Calculations on LaPaN₃ in #12 with HSE06 yield a calculated band gap of 0.72 eV.
With r²SCAN, we obtain for Mn₄CN₂ in #123 a largest atomic moment of 3.18 μB, a magnetisation of 0.05 T, a size of the spin polarisation at Fermi level of 32 % and a lead of parallel spins over the best other order of -173 meV per magnetic atom.